[r²SCAN+rVV10] K3Ce2ScS6 (C2/m): conduction-band density-of-states effective mass = 1.0 m0, Nc at 300 K = 2.6e+19 per cm³, spacing of the two lowest conduction bands in the spin channel of the CBM = 0.18 eV, spin splitting between the conduction band edges = 0.10 eV, effective hole mass = 46 m0, hole density-of-states effective mass = 14 m0
[r²SCAN+rVV10] C₁₂H₁₁BrN₂O (P1̄, #2): conduction-band density-of-states effective mass = 6.3 m0, Nc at 300 K = 4e+20 per cm³, energy separation to the next conduction band = 0.06 eV, effective hole mass = 5.9 m0, hole density-of-states effective mass = 6.5 m0, effective density of states in the valence band at 300 K = 4.2e+20 per cm³
[DFT-r2SCAN] Mg4P6N12S (I-43m): conduction-band density-of-states effective mass = 0.49 m0, Nc at 300 K = 8.6e+18 per cm³, energy separation to the next conduction band = 0.53 eV, effective hole mass = 6.0 m0, hole density-of-states effective mass = 17 m0, effective density of states in the valence band at 300 K = 1.7e+21 per cm³
[r²SCAN+U+rVV10] Rb₂AgFeBr₆ (Fm3̄m, #225): conduction-band density-of-states effective mass = 1.5 m0, Nc at 300 K = 4.8e+19 per cm³, spacing of the two lowest conduction bands in the spin channel of the CBM = 0.20 eV, effective hole mass = 0.56 m0, hole density-of-states effective mass = 1.3 m0, effective density of states in the valence band at 300 K = 3.7e+19 per cm³
[DFT-r2SCAN] La₈O₈Te₃Se (P4/mmm, #123): conduction-band density-of-states effective mass = 1.0 m0, Nc at 300 K = 2.7e+19 per cm³, energy separation to the next conduction band = 0.09 eV, effective hole mass = 0.64 m0, hole density-of-states effective mass = 4.0 m0, effective density of states in the valence band at 300 K = 2e+20 per cm³
[r²SCAN+rVV10] Cs3Pu2Cl8 (P-1): conduction-band density-of-states effective mass = 7.1 m0, Nc at 300 K = 4.8e+20 per cm³, spacing of the two lowest conduction bands in the spin channel of the CBM = 0.17 eV, spin splitting between the conduction band edges = 1.34 eV, hole density-of-states effective mass = 14 m0, effective density of states in the valence band at 300 K = 1.3e+21 per cm³
[r²SCAN+rVV10] TlHoS2 (R-3m): conduction-band density-of-states effective mass = 2.3 m0, Nc at 300 K = 8.6e+19 per cm³, energy separation to the next conduction band = 0.18 eV, effective hole mass = 0.36 m0, hole density-of-states effective mass = 0.41 m0, effective density of states in the valence band at 300 K = 6.5e+18 per cm³
[DFT-r2SCAN] LaIrF₆ (P3̄1c, #163): conduction-band density-of-states effective mass = 22 m0, Nc at 300 K = 2.7e+21 per cm³, energy separation to the next conduction band = 0.00 eV, effective hole mass = 24 m0, hole density-of-states effective mass = 39 m0, effective density of states in the valence band at 300 K = 6.1e+21 per cm³